{"formula": "wurtzite ZnO", "sg": "P63mc", "case": "Sn on Zn's site next to a vacancy of Zn, charge +1, spin 1/2, about C1 symmetry, nucleus: Zn with 4 O at 1.94 to 2.00 Å, 2.0 Å from the atom with the most spin", "xc": "PBEsol on HSE06 geometries", "remark": "the isotropic part lacks core polarization", "a_iso(⁶⁷Zn) [MHz]": -14.5, "⁶⁷Zn dipolar hyperfine coupling T (A∥ = a_iso + 2T) [MHz]": -2.31}